First-principles data

With DFT (r2SCAN), we obtain for ZnAl2SiN4 (Pmn21) a calculated least direct gap of 4.45 eV.

With hybrid DFT (HSE06), we obtain for PbDyBi3Si3O13 (No. 173) (remark: 4f levels left out) a calculated least direct gap of 5.10 eV.

With hybrid DFT (HSE06), we obtain for K2SrAs6 (No. 205) a calculated least direct gap of 0.34 eV and a density of 3.75 g/cm³.

Calculations on Li3NbO4 (No. 217) with hybrid DFT (HSE06) yield a calculated least direct gap of 5.51 eV.